compound; space group; functional; remark; energy of formation [eV/atom]
Zn3CdGa2P2N8; P1; r2SCAN; -; -0.50
NbRh; P4/mmm; HSE06; -; -0.55
SbClBr2; P1; LDA; doubtful: it includes the strain energy of another functional's geometry; -0.91
Ti6Al3CN2; C2/m; AM05; -; -1.13
Li2ZrF6; P-31m; PBEsol; -; -3.44
RbInAsH; P3m1; PBEsol; -; -0.32
MoB3; R-3m; LDA; -; -0.35
Mg6PbO8; Fm-3m; MACE-MPA-0 (machine-learned potential); -; -2.37
SnGe2Si2; Imm2; r²SCAN+SOC; -; 0.09
BaPdInSn2; I4mm; HSE06; -; -0.69
Pb4GeTe5; I4/mmm; HSE06; -; -0.35
Nb2Mo4CuPt; Pmmm; PET-OMat-S (machine-learned potential); -; -0.04
VGe2; I4/mmm; SevenNet-0 (machine-learned potential); -; -0.13
ScInN2; P-3m1; PET-OMAD-S (machine-learned potential); -; -0.95
Ag2InBO4; I-4; r2SCAN; -; -1.32
ScTi2B6; P6/mmm; PBEsol; -; -1.04
LaAlCl6; Fm-3m; LAK; -; -2.17
Rh3Cd; P6_3/mmc; r2SCAN; -; 0.05
HgZn2Se3; Imm2; PET-OMAD-S+D3(BJ) (machine-learned potential); -; -0.44
Fe3PbSb2; P-6m2; PBEsol; -; 0.18
BiTeF; P3m1; RPA@r²SCAN; -; -1.14
NaCaSb; F-43m; PBEsol; -; -0.76
ScIn2AlN4; Amm2; r2SCAN; -; -0.88
Mg2Sn3O8; C2/m; r2SCAN; -; -2.12
MgTiAuPt; F-43m; PBEsol; -; -0.65
Hf2SnNbSe8; P3m1; r²SCAN+rVV10; -; -1.10
LaCoIrGe2; I-4m2; r²SCAN-L; -; -0.67
Pt2CuAl; Pmmm; LDA; -; -0.73
MnGeO3; Pmma; r2SCAN; "not the ground state; doubtful: it includes the strain energy of another functional's geometry"; -1.81
Ga2SeS; Cm; HSE06+D3(BJ); doubtful: it includes the strain energy of another functional's geometry; -0.67
NiAlSn; F-43m; PBEsol; -; -0.39
Mo2RuAl3; P63/mmc; r2SCAN; -; -0.35